Calculated properties

[r2SCAN+rVV10 with HSE06 band edges] 2H-moly disulfide, substitutional Zn impurity at the Mo site (ZnMo): E_ZPL (hole capture, initial charge -2) = 1.05 eV, Franck–Condon shift for hole capture at charge -2 = 0.03 eV, PL band width W(300 K) for hole capture by the -2 state = 0.09 eV
[RPBE at r2SCAN's lattice] zinc monoxide, H in an interstitial position (H_i), q = +1, C3v: H–O bond length at the defect = 0.971 Å
[r2SCAN+rVV10] clean Si(001)-(2×1) terraces separated by rebonded SB steps, reaction Si2H6(g) → Si2H5* + H* (dissociative adsorption) at two neighbouring rebonded atoms at a step's foot (bare Si and bare Si), 4.73 nm² simulation cell (remark: a structure isn't fully relaxed; the steps were kept buckled, though a level form with spins is lower in some methods): zero-point vibrational energy (ZPVE) correction to the reaction energy of the product relative to the separated reactants = 0.06 eV
[rev-vdW-DF2] AlH3F adsorbed on Al-terminated RuAl(100): shortest Al-Al bond length at the adsorbate/surface interface = 2.60 Å, minimum adsorbate–surface Al–Ru distance = 2.62 Å, minimum adsorbate–surface F–Al distance = 1.88 Å, minimum adsorbate–surface H–Al distance = 1.81 Å, intra-adsorbate Al–F bond length = 1.87 Å, largest Al-H bond length inside the adsorbate = 1.75 Å